formula; symmetry; system; method; remark; enthalpy of formation [eV atom⁻¹]
HfTiGe; P-62m; -; DFT (PBEsol); -; -0.8
Ni2AgSn; Ama2, No. 40; -; PET-OMat-S (machine-learned potential); -; 0.0
Y2ScC; C2/c; -; PET-OMAD-S (machine-learned potential); -; -0.2
Pd8CuSi2; Immm; -; DFT (PBEsol); -; -0.4
In4Se3S; P2/m, No. 10; 2D sheet, 1L; r2SCAN+rVV10; doubtful: it includes the strain energy of another functional's geometry; -0.6
BaSr; I41/amd, No. 141; -; DFT (r2SCAN); -; 0.0
Pt2CuGa; I4/mmm, No. 139; -; r2SCAN+SOC; -; -0.5
Mn12Ge2SnSi; Fm-3, No. 202; -; DFT (PBEsol); -; -0.1
AgGaP2Se4S2; C2, No. 5; -; MACE-MPA-0+D3(BJ) (machine-learned potential); -; -0.3
Pd13Te3; Fd-3m, No. 227; -; DFT (PBEsol); -; -0.2
YMnPdSi2; I-4m2, No. 119; -; optPBE-vdW; doubtful: it includes the strain energy of another functional's geometry; -0.7
Mg2AuZn3; R-3m; -; r2SCAN+SOC; -; -0.3
ZnHg4Se2Te3; Cm, No. 8; -; optB88-vdW; doubtful: it includes the strain energy of another functional's geometry; -0.2
Ir5RhCo10; C222; -; PET-OMat-S (machine-learned potential); -; 0.0
MgLi2SiSe2S2; C2; -; DFT (PBEsol); -; -1.1
cubic Cs2NaAlF6; Fm-3m; -; r2SCAN+D3(BJ)+SOC; doubtful: it includes the strain energy of another functional's geometry; -3.5